DFT results

crystal	space group	method	total magnetic moment per atom [μB/atom]
NiPt$_{6}$Co$_{2}$	Fmmm, no. 69	r2SCAN meta-GGA	0.80